Computed values

Al5Bi2AsSe3 (space group Pmm2) was studied in SevenNet-l3i5 (machine-learned potential), where its E_form equals -0.4 eV atom⁻¹.
zirconium palladium nitride (Zr2PdN) (space group R-3m) was studied in r2SCAN+rVV10, where its calculated VBM–CBM gap equals 0.0 eV.
Within LDA, Li2Ga2SeTe3 (space group C2) is found to have an E_form of -0.7 eV atom⁻¹.
Within GFN1-xTB (tight binding), B3AlN4 (space group Cm) is found to have a volume of 8 A^3/atom.
Within HSEsol, calcium aluminum fluoride (CaAlF6) (space group Fm-3m) is found to have a calculated VBM–CBM gap of 0.0 eV.
Within r2SCAN, TaCr2 (space group Fd-3m) (+2.25% biaxial strain in the (111) plane, other dimensions held) is found to have a nearest-neighbor distance averaged over all atoms of 2.594 Å, a minimum distance from Ta to its nearest neighbors of 2.870 Å and a largest Ta–ligand distance in the first coordination shell of 3.042 Å.
the Rh-Cd compound RhCd2 (space group P4/mmm) was studied in r2SCAN, where its E_form equals -0.2 eV atom⁻¹.
Li2H6PtO6 (space group P-3) ((0001) plane strained biaxially by -2.25%) was studied in BEEF-vdW, where its strain energy equals 3.296 meV per atom and its mean in-plane stress σ_∥ (positive = tensile) equals -2.458 GPa.